Relaxed structures from a DFT study of a free-standing 0.62 nm diameter [111] nanowire of ZrN (Fm-3m); 20 atoms per repeat

They can include metastable forms, forms that only their symmetry keeps from distorting, and reference structures, such as a clean host or a free molecule. Many lattices were held, and may come from another functional.

A wire (10 N and 10 Zr atoms, spin-polarized), relaxed in r2SCAN:
20
Lattice="7.9368 0 0 0 16.6 0 0 -8.3 14.376" pbc="T F F"
N 1.091 3.867 4.92
Zr 7.85 5.472 4.908
Zr 5.157 3.658 4.994
N 4.123 5.386 5.04
Zr 2.493 4.705 6.224
Zr 7.911 2.722 6.329
N 1.093 6.256 6.304
N 3.963 2.792 6.424
N 6.599 4.587 6.429
Zr 5.159 6.295 6.509
Zr 2.806 2.002 7.839
N 1.4 3.698 7.971
N 3.963 5.494 7.979
Zr 7.914 5.604 8.001
N 6.855 2.033 8.106
Zr 5.438 3.623 8.106
N 3.776 2.911 9.345
Zr 2.804 4.671 9.371
Zr 0.051 2.819 9.477
N 6.86 4.405 9.483
